Computed values

Pd<sub>2</sub>SBr<sub>2</sub> in I4<sub>1</sub>/amd; r2SCAN+rVV10 shifted to the HSE06 gap; ordinary-ray index of refraction at a wavelength of 589 nm: 2.67; refractive index along the c axis at 589 nm: 3.35
(H3O)2HfF6 in C2/c; r2SCAN+rVV10; zz component of the Hf electric-field-gradient tensor in its principal axis system: -15.0 ×10²¹ V/m²; asymmetry parameter of the electric field gradient at Hf: 0.06; magnitude of the Hf quadrupole coupling constant: 1223 MHz; Hf NQR frequency ν<sub>NQR</sub> (highest line): 262 MHz; zz component of the O electric-field-gradient tensor in its principal axis system: -13.6 ×10²¹ V/m²; asymmetry parameter of the electric field gradient at O: 0.07
CaTi5O11 in Pnma; DFT (r2SCAN); r2SCAN E<sub>g</sub> w/o SOC: 3.02 eV
C<sub>20</sub>H<sub>20</sub>I<sub>2</sub>N<sub>8</sub> in P-1; r2SCAN+rVV10; m<sub>h</sub> at 30° to [100]: 5.8 m0; hole mass 15° off [10−1]: 15 m0; hole effective mass at 16° from the normal to the ac plane: 28 m0
GdCo<sub>5</sub>P<sub>3</sub> in Pnma; DFT (r2SCAN); barycentre of the filled part of the P 3p band referenced to the Fermi energy: -5.20 eV
KCeSeS in R3m; r2SCAN+rVV10; number of electrons in occupied 3p states per K atom: 6.0; VBM-referenced center of mass of the occupied K 3p partial DOS: -14.71 eV; number of electrons in occupied 5d states per Ce atom: 1.7; number of electrons in occupied 4f states per Ce atom: 1.2; VBM-referenced center of mass of the occupied Ce 4f partial DOS: -0.30 eV; number of electrons in occupied 4p states per Se atom: 4.8
Rb3CeAc2Te6 in C2/m; r2SCAN+rVV10 shifted to the HSE06 gap; refractive index at 589 nm normal to the ab plane: 2.18; real part of the refractive index for E ∥ b at 589 nm: 2.31; index of refraction for a-polarized light (589 nm): 2.31
BaV2P2 in I4/mmm; DFT (r2SCAN); incompressibility: 73 GPa